Simulation summary

HfTi2TaSi8 in Pm, neutral hafnium on the titanium site (site 2 of 2), 24-atom supercell, referenced to the pure elements by PBEsol -> energy of formation 0.14 eV